First-principles data

r²SCAN ΔSCF on HSE06 geometries gives an O atom (bonded to 1 H at 0.97 Å and 2 Ga at 1.91 to 1.98 Å; bonded to the added H; 3.5 Å into the amorphous InGa3Zn2O8 from the interface) at an O vacancy with added 2 H (charge +2; 5.9 Å into the amorphous InGa3Zn2O8 from the interface) in a stack of amorphous HfO2/amorphous InGa3Zn2O8 heterostructure (remark: atoms' shifts narrowly missed their lab check; one small model of the interface; includes a wider rearrangement of the stack; atoms move off their sites; the passivant doesn't stay bonded at the defect) an E_B − ⟨E_B⟩ for O 1s (average taken inside the amorphous InGa3Zn2O8 without the defect) of 1.54 eV.
HSE06-D3(BJ)//r²SCAN+rVV10 predicts that the reaction In-O-H* + TiCl4 → In-O-TiCl3* + HCl (next cycle's ligand exchange; following O-H* + InMe3 → O-InMe2* + CH4 and then O-InMe2* + H2O → O-InMe(OH)* + CH4 and then O-InMe(OH)* + H2O → O-In(OH)2* + CH4; the grafted In is bonded to one O and one OH of the surface) on α-cristobalite SiO2(101) with 4.9 single silanols per nm² (1.63 nm² cell) (remark: not checked against measurements; the starting surface has a lower form) has a reactant adsorption energy (negative if bound) of -1.60 eV and a reaction energy ΔE at the best site sampled, with reactants and products at infinite separation of -0.68 eV.
ωB97M-V//r²SCAN+rVV10 predicts that Zr(NMe2)4 adsorbed on hydroxylated monoclinic HfO2(001), with 7.6 bridging OH per nm² (coverage 0.95 per nm², reacted: ZrC8H26N4 (with H2 from the surface, on O)) (remark: not checked against measurements; other products may be lower) has an E_ads for reactive adsorption from the gas phase (negative if exothermic) of -3.17 eV.
rev-vdW-DF2 gives the reaction Al(N(CH3)2)3* + ZrCp2Cl2* → Al(N(CH3)2)3Cl* + ZrCp2Cl* on Al-terminated D023-ZrAl3(110) a TS Zr···Cl distance (bond cleavage) of 3.95 angstrom, a forming Al-Cl bond distance at the TS of 2.85 angstrom, a magnitude of the imaginary vibrational wavenumber at the saddle point, slab kept rigid of 55 1/cm, a q_ads(TS), net Bader charge of -1.51 e and a change in forward activation energy on including zero-point energy of -0.01 eV.
harmonic transition-state theory on r²SCAN+rVV10//rev-vdW-DF2 predicts that the reaction SiH2F2* → SiHF2* + H* on Ir(100) (remark: the same calculation in rev-vdW-DF2 missed its lab check on barriers; it probably has a faster way to split; no saddle, as the path falls straight to the products; a reactant or product has no intact minimum) has a log10 of the reverse reaction rate per site in s⁻¹ at unit coverages and 300 °C of -4.9.
RPBE//rev-vdW-DF2 gives SiH3 adsorbed on the (0001) surface of ruthenium precovered with 1.3 hfac per nm² (1.59 nm² cell, hfac: hexafluoroacetylacetonate) (remark: the same calculation in rev-vdW-DF2 missed its lab check on clean surfaces) a ΔE_form (ref. SiH4(g) and H2(g)) of -1.92 eV.
HSE06 hybrid DFT predicts that a N–Au defect pair (N_{Si}–Au_{Si}) in diamond cubic Si in Fd-3m (spin-polarized, total moment 1 μB at charge state +1 and 2 μB at charge state 0) (remark: the spin is unsure; from an extrapolated curve; such barriers missed their lab check, and real ones can be far lower) has a classical electron-capture energy barrier from the crossing of the configuration-coordinate curves, initial charge +1 of 1.81 eV and a classical hole-capture energy barrier from the crossing of the configuration-coordinate curves, initial charge 0 of 0.02 eV.
ωB97M-V//r²SCAN+rVV10 gives MoCl5 adsorbed on bare bixbyite-structured In2O3(111) (molecular adsorption, coverage 0.56 nm⁻²) (remark: not checked against measurements; partly dissociated, with a bond stretched by over 18%; at best metastable, as a reacted form is lower in r2SCAN+rVV10; a bond of the surface opens) an adsorption energy E_ads (negative = exothermic) of -3.39 eV.
DD-PBE0 on HSE06 geometries predicts that an O–C defect pair (O_{N}–C_{N}) in wurtzite AlN in P63mc (charge +1, spin 1/2, about C1 symmetry, nucleus: Al with 3 N at 1.86 to 1.89 Å and 1 C at 2.04 Å, 2.04 Å from the atom with the most spin) has a ²⁷Al quadrupolar coupling constant of 10.9 MHz and a local spin population from Voronoi analysis of 0.086 electrons.
PBEsol on HSE06 geometries gives a C–Al defect pair (C_{Si}–Al_{Si}) in 3C-SiC in F-43m (3C polytype, charge 0, spin 1/2, about Cs symmetry, nucleus: Al with 4 C at 1.95 to 2.19 Å, part of the defect, 2.19 Å from the atom with the most spin) a ²⁷Al quadrupolar coupling constant of 13.7 MHz and a local spin population from Voronoi analysis of 0.041 electrons.
PBE0-D3(BJ)//ωB97X-D3(BJ) predicts that the reactant complex of the gas-phase ligand exchange Sn(N(CH3)2)4 + Al(CH3)3 → Sn(N(CH3)2)3(CH3) + Al(N(CH3)2)(CH3)2 (spin-zero state) (remark: not checked against measurements) has an enthalpy minus the summed enthalpies of the isolated reactants, all at 298 K of -107.2 kJ/mol.
r²SCAN+rVV10 + harmonic transition-state theory on rescaled rev-vdW-DF2 geometries and vibrations predicts that boron in-diffusion at W(100) (1.2 B atoms/nm², from the lowest-energy site within 2.15 Å below the surface to the lowest-energy site at a depth of 2.15–4.3 Å) (remark: not checked against measurements; a host atom moved far off its site; a lower route may have been missed) has a decimal logarithm of the rate constant k in reciprocal seconds at 200 °C of -25.4, a decimal logarithm of the rate constant k in reciprocal seconds at 300 °C of -18.8 and a decimal logarithm of the rate constant k in reciprocal seconds at 400 °C of -14.1.
optB88-vdW//rev-vdW-DF2 predicts that the reaction Ni(iPr-dad)2(g) + 1/2 Si2Cl6(g) + 3/2 H2(g) → NiSi(s) + 2 CH3C(CH2)NH2(g) + 2 CH2CNH(g) + 3 C2H4(g) + 3 HCl(g) (iPr-dad: 1,4-diisopropyl-1,4-diazabutadiene) (remark: this method missed its lab check, putting depositions too far uphill) has an electronic energy of reaction of 7.86 eV, a free energy of reaction, ΔG_r, at 200 °C and a partial pressure of 1 bar for each gas of 1.38 eV, a free energy of reaction, ΔG_r, at 300 °C and a partial pressure of 1 bar for each gas of 0.15 eV and a free energy of reaction, ΔG_r, at 400 °C and a partial pressure of 1 bar for each gas of -1.07 eV.
RPBE//rev-vdW-DF2 predicts that TaCl5* dissociation into TaCl4* and Cl* on Al-terminated Al3Ta(110) with 17.2 preadsorbed H atoms per nm² (slab area 1.4 × 10⁻¹⁴ cm² per cell) (remark: the surface itself rearranges; the search may have missed a lower arrangement of the layer; may include a further rebuilding of the surface; any barrier to entering the layer is left out) has an apparent activation barrier, referenced to the gas-phase reactant of -0.23 eV.
RPBE//rev-vdW-DF2 gives decomposition of SiH3Cl* to SiH3* + Cl* on Co/Si-terminated CoSi(100) preloaded with 1.9 (EtCp)/nm² (slab area 1.56 × 10⁻¹⁴ cm² per cell) an activation energy of the reverse reaction from the separately adsorbed products of 0.72 eV and an apparent activation barrier, referenced to the gas-phase reactant of -0.11 eV.
r²SCAN+rVV10 on rescaled rev-vdW-DF2 geometries gives subsurface B interstitial in Ni-terminated δ-Ni2Si(100) (lattice setting b < a < c, 1.9 × 10¹⁴ B atoms/cm², most stable site at depth 2.15–4.3 Å) (remark: the same calculation in rev-vdW-DF2 missed its lab check on pure metals; the clean slab may be magnetic; a host atom moved far off its site; metastable, as a structure with a displaced host atom lies lower) an absorption energy of B relative to BH3(g) − 3/2 H2(g) (negative = exothermic) of 0.71 eV.
TASK predicts that interstitial H near the interface of SiO2 on relaxed Si0.25Ge0.75(001) (depth 8.7 Å in Si0.25Ge0.75 from interface 1, 1 Ge + 1 Si neighbours for q = +1, 1 Si for q = -1) (remark: one site in one model; its depth differs with its charge; the same calculation in HSE06 missed its lab check) has an effective Hubbard correlation energy U of the defect at charge 0 of -0.27 eV.
LAK with a full core hole on r²SCAN geometries predicts that an O atom (neighbours Ga at 1.84 Å (which has 4 O), Ga at 1.87 Å (4 O), Ga at 1.93 Å (5 O)) in amorphous Ga-Zn mixed oxide with a molar Ga-to-Zn ratio of 5:1 (pristine structure from quench run 2, 1 eV line broadening, absolute energy scale set by the measured peak of ZnO) (remark: such values missed their lab check; a learned potential made the glass) has a X-ray absorption onset E_onset at the O K edge (0.25 Mb criterion) of 532.73 eV, a spectral centroid E_c of the oxygen K-edge absorption in the range 528 to 548 eV of 539.07 eV, an E_peak (O K-edge XAS, peak 1 of 3) of 535.2 eV, a photon energy of O K-edge absorption peak 2 of 3 of 540.8 eV and a hν at O K-edge XAS peak 3 of 3 of 544.3 eV.
PBEsol on r²SCAN geometries gives In on N's site in VN in P-6m2 (remark: not checked against measurements; a structure wasn't relaxed in its final electronic state) a solution energy of In relative to bulk In and N2 of 13.47 eV.
r²SCAN+rVV10 on rev-vdW-DF2 geometries gives an ordered monolayer of the thiol C6HF5S (R-SH → RS* + ½ H2, R = pentafluorophenyl) on bare Mo(110) (2.86 molecules per nm², 1 per cell) (remark: not checked against measurements; a packing with broken molecules is lower, so the layer may not last) a monolayer formation energy per molecule from the uncoated substrate and the vapor (negative values favorable) of -2.86 eV.
harmonic transition-state theory on r²SCAN+rVV10//rev-vdW-DF2 predicts that the reaction Si2H6* + F* → SiH3SiH2* + HF* on Si-terminated IrSi(011) (axes b < a < c) precovered with 5.1 F per nm² (slab area 1.57 × 10⁻¹⁴ cm² per cell) (remark: the same calculation in rev-vdW-DF2 missed its lab check on clean surfaces' barriers; a bond is so stretched that an adsorbate may be little more than its pieces; the barrier may be too high, as the path starts above the reactants' lowest state; the saddle has no imaginary mode on a rigid slab; DFT didn't follow the whole path) has a log10 of the reverse reaction rate per site in s⁻¹ at unit coverages and 300 °C of -8.6.
r²SCAN on PBEsol geometries predicts that a-Ti48Al12C40 (formed by rapid cooling of the melt) (remark: some light atoms bonded to each other; a learned potential made the glass) has a N(E_F) of 0.47 states/(eV atom).
r²SCAN-D4/SMD//B3LYP-D4 gives the aqueous cleavage of the Si-N bond of the silicon oxynitride cluster model Si(OSiH3)3-NHSiH3 by F⁻ with NH4⁺ (associative reaction path, 1 M etchant as a preformed complex, 3 added explicit waters) (remark: this method missed its lab check) a ΔG(separated reactants → product complex) at 25 °C of -2.9 kJ/mol.
LAK ΔSCF on r²SCAN geometries gives a Ga atom (neighbours O at 1.83, 1.88, 2.08 and 2.25 Å; H at 1.66 Å; nearest metal In at 3.09 Å; 1.66 Å from the defect) at an O vacancy holding one H (charge +1; as H on metal; the missing O was bonded to 2 In and 1 Ga; nearest metals Ga at 1.8 Å, In at 2.1 Å, In at 2.6 Å, In at 3.2 Å and In at 3.7 Å) in amorphous In-Ga-Zn oxide (In:Ga:Zn = 3:1:1) (remark: not checked against measurements; a learned potential made the glass; without the cell's charged background, about 0.2 eV higher per unit of positive charge) a ΔE_B(Ga 2p) with respect to the pristine-film Ga average of 0.63 eV.